Computed values

compound & symmetry & system & functional & smallest molybdenum–aluminum separation at maximum stress between atoms that were neighbours at zero strain [Å] & d$_{max}$(Mo–Al) at peak stress over pairs that are neighbors at zero strain [Å] & smallest molybdenum–molybdenum separation at maximum stress between atoms that were neighbours at zero strain [Å] & d$_{max}$(Mo–Mo) at peak stress over the neighbour pairs of the undeformed lattice [Å] \\
\hline
Mo3Al & Pm-3n & Cr3Si-type structure, in tension along [110], other stresses relaxed & r2SCAN & 2.7 & 3.23 & 2.39 & 2.85 \\